[DFT-PBE] LaSiGeTaO₈ (I-4m2), +1.5% biaxial strain in the (100) plane, other dimensions held: calculated direct band gap = 2.917 eV
[PBE0@PBE] KAu3S2 (C2/m): calculated direct band gap = 2.881 eV